First-principles data

As<sub>2</sub>O<sub>12</sub>PY<sub>3</sub> (C222)
functional: DFT (PBEsol)
remark: doubtful: the cell and its end members may not have kept one structure
ΔH<sub>mix</sub> relative to YPO<sub>4</sub> (P6222) and YAsO<sub>4</sub> (P6222): 1.539 meV/atom